* tetragonal Li2CuVS4 [P-42m], Ti dopant on a vanadium site, sublattice concentration 1/4: PET-OMat-S+D3(BJ) (machine-learned potential) substitutional energy -0.44 eV
* rhombohedral PbSb2Te4 [R-3m], Cl dopant on a Te site (3-fold site), sublattice concentration 1/16: LDA substitutional energy -0.38 eV
* rhombohedral SiGe [R-3m], P dopant on a Ge site (next to 4 Ge), sublattice concentration 1/16: PET-OMAD-S (machine-learned potential) substitutional energy 0.35 eV
* In7GaAs8 [Pmm2], Se substituting for As (site 5 of 6), 1 in 16: PBEsol (remark: doubtful) substitutional energy -0.06 eV
* trigonal TaSiC2 [P3m1], Bi dopant on a Si site (site 3 of 3), sublattice concentration 1/9: PET-MAD-S 1.6 (machine-learned potential) substitutional energy 4.29 eV
* ZnGa2Se4 [I-4], Al substituting for Zn, under +3% of biaxial strain in the (001) plane, 1 in 5: PBE (remark: doubtful) substitutional energy 0.38 eV
* hexagonal MoSeTe [P-6m2], Cr dopant on a Mo site (next to 6 Se), sublattice concentration 1/8: LDA (remark: doubtful: it includes the strain energy of another functional's geometry) substitutional energy 0.90 eV
* orthorhombic MoReSn2S8 [Pmm2], Zr dopant on a Sn site (site 2 of 2), sublattice concentration 1/4: LDA (remark: doubtful: it includes the strain energy of another functional's geometry) substitutional energy -4.30 eV